transition-state theory on optB88-vdW//r2SCAN+rVV10 (no better than guessing on published processes) run on bare Mo(110) versus amorphous SiO2 with 4.1 OH per nm², initial uptake of Mo(C6H6)2 after the inhibitor acetylacetone (enol) (100 Pa; a layer with a one-molecule gap in each cell wherever it stays), precursor at 10 Pa (remark: r2SCAN+rVV10 missed its lab check on sticking probabilities; first steps on ideal surfaces, not a film's selectivity; one patch of a glass that a learned potential made; the limits are for a further step that takes 1 s or no time; the slab has a lower form; this approach missed its lab check on selectivity; uptake on Mo(110) is rough; uptake on SiO2 may be too low) finished: lower estimate of log10 of the relative uptake rate, Mo(110) vs. SiO2, at T = 150 °C = -21.0, lower estimate of log10 of the relative uptake rate, Mo(110) vs. SiO2, at T = 250 °C = -17.5, lower estimate of log10 of the relative uptake rate, Mo(110) vs. SiO2, at T = 350 °C = -14.8, upper limit of the log10 uptake-rate ratio Mo(110)/SiO2 at 150 °C = -17.7, upper limit of the log10 uptake-rate ratio Mo(110)/SiO2 at 250 °C = -11.8, upper limit of the log10 uptake-rate ratio Mo(110)/SiO2 at 350 °C = -7.7